Simulation summary

Formula & Symmetry & System & Theory & Computed bandgap energy [eV] \\
\hline
CsSbBr6 & R-3 & on the lattice of CsSbCl6 & rSCAN & 1.19 \\